DFT results

Within PBEsol, VCu [Pmma] is found to have a DOS within ~0.2 eV of E$_F$ of 0.759 states/eV per atom, a ⟨v$_F$⟩ of 3.518 10⁵ m/s, a ħω_p (directional average) of 4.922 eV and an orientation-averaged ρλ product of 8.896 10⁻¹⁶ Ω m².

post-perovskite CaRuO$_3$ was studied in TPSS (remark: doubtful: a missing or small moment may come from starting with too little spin, or none), where its DOS within ~0.2 eV of E$_F$ equals 0.598 states/eV per atom.

Au$_2$AgZn [P4/mmm] (at 6 GPa) was studied in LDA (VWN), where its DOS within ~0.2 eV of E$_F$ equals 0.266 states/eV per atom and its ⟨v$_F$⟩ equals 10.68 10⁵ m/s.

WTiN [P2/m] was studied in r²SCAN+SOC, where its DOS within ~0.2 eV of E$_F$ equals 0.538 states/eV per atom.

TaGe$_2$ [P6$_2$22] (at 20 GPa) was studied in TM, where its DOS within ~0.2 eV of E$_F$ equals 0.360 states/eV per atom.

MgLaNiSi$_2$ [I-4m2] (in the MgLaPdSi$_2$ lattice) was studied in PBEsol, where its DOS within ~0.2 eV of E$_F$ equals 0.299 states/eV per atom, its Drude ħω_p (c-axis component) equals 3.037 eV, its orientation-averaged ρλ product equals 21.82 10⁻¹⁶ Ω m², its in-plane ρλ product equals 20.66 10⁻¹⁶ Ω m² and its out-of-plane (c-axis) ρλ product equals 24.60 10⁻¹⁶ Ω m².

Ti$_3$Zn$_2$Ga [P-3m1] was studied in PBEsol, where its DOS within ~0.2 eV of E$_F$ equals 0.920 states/eV per atom, its ħω_p (directional average) equals 2.856 eV, its intraband plasma frequency ω$_p$ (E ∥ ab) equals 2.814 eV, its Drude ħω_p (c-axis component) equals 2.937 eV, its orientation-averaged ρλ product equals 14.28 10⁻¹⁶ Ω m² and its in-plane ρλ product equals 14.63 10⁻¹⁶ Ω m².

Within HSE06, BaAgGaSn$_2$ [I-4m2] is found to have a DOS within ~0.2 eV of E$_F$ of 0.259 states/eV per atom.

Within r²SCAN+rVV10, RuGe$_2$ [C2/m] (+1% axial strain in the [100] direction) is found to have a DOS within ~0.2 eV of E$_F$ of 0.156 states/eV per atom, a total energy per atom referenced to zero strain of 1.395 meV atom⁻¹ and a uniaxial tensile stress (negative in compression) of 2.944 GPa.

Within LDA, Ti$_3$InGa$_2$ [P4/mmm] is found to have a DOS within ~0.2 eV of E$_F$ of 0.723 states/eV per atom.

PdAuNiSn$_2$ [P3m1] was studied in r2SCAN, where its DOS within ~0.2 eV of E$_F$ equals 0.375 states/eV per atom.

Within HISS, Ti$_3$Ge$_5$As [C2] is found to have a DOS within ~0.2 eV of E$_F$ of 0.258 states/eV per atom.

Al$_5$N$_3$P$_2$ [R3m] was studied in PBEsol, where its DOS within ~0.2 eV of E$_F$ equals 0.123 states/eV per atom.

La$_6$Al$_2$O [Fm-3m] (+1.5% uniaxial deformation along [110], cell otherwise fixed) was studied in r²SCAN+SOC, where its DOS within ~0.2 eV of E$_F$ equals 0.913 states/eV per atom, its total energy per atom referenced to zero strain equals 1.498 meV atom⁻¹ and its uniaxial tensile stress (negative in compression) equals 1.103 GPa.

Within optB88-vdW, Co$_2$MnAl [P4/mmm] is found to have a DOS within ~0.2 eV of E$_F$ of 0.473 states/eV per atom, a ⟨v$_F$⟩ of 2.775 10⁵ m/s, a spin polarization near the Fermi level of 79.16 % and a largest on-site spin moment of 2.747 μ_B.

SrPtZn [P4/nmm] was studied in sX-LDA, where its DOS within ~0.2 eV of E$_F$ equals 0.305 states/eV per atom.

Ti2CoAl3 [R-3m] was studied in TM, where its DOS within ~0.2 eV of E$_F$ equals 0.951 states/eV per atom.

Within r2SCAN, ZrTi2NbN4 [P4/mmm] is found to have a DOS within ~0.2 eV of E$_F$ of 0.405 states/eV per atom.

Within AM05, Ni$_2$B [I4/mcm] (+1.2% axial strain in the [001] direction) is found to have a DOS within ~0.2 eV of E$_F$ of 0.602 states/eV per atom.

Within HSE06, Sc$_4$AuCu$_3$ [P4/mmm] is found to have a DOS within ~0.2 eV of E$_F$ of 0.560 states/eV per atom.

Cu$_2$CdPbSTe$_3$ [Cm] was studied in PBEsol, where its DOS within ~0.2 eV of E$_F$ equals 0.277 states/eV per atom, its Voigt–Reuss–Hill shear modulus equals 15.99 GPa, its Hill-averaged Young's modulus equals 43.49 GPa, its Poisson's ratio (Hill) equals 0.360, its longitudinal acoustic velocity (polycrystalline average) equals 3.374 km s⁻¹ and its transverse acoustic velocity v$_T$ in polycrystalline form equals 1.577 km s⁻¹.

Within LDA, γ-TiAl [P4/mmm] is found to have a DOS within ~0.2 eV of E$_F$ of 0.900 states/eV per atom and a ⟨v$_F$⟩ of 3.700 10⁵ m/s.

BaRh$_2$As [R-3m] was studied in SG4, where its DOS within ~0.2 eV of E$_F$ equals 0.401 states/eV per atom and its ⟨v$_F$⟩ equals 4.435 10⁵ m/s.

Sc$_2$ZrIn [P4/mmm] ((001) plane strained biaxially by -1%) was studied in r²SCAN+D3(BJ)-ATM, where its DOS within ~0.2 eV of E$_F$ equals 0.853 states/eV per atom, its ⟨v$_F$⟩ equals 3.135 10⁵ m/s, its total energy per atom referenced to zero strain equals 1.125 meV atom⁻¹ and its ⟨σ$_∥$⟩ (tension positive) equals -0.639 GPa.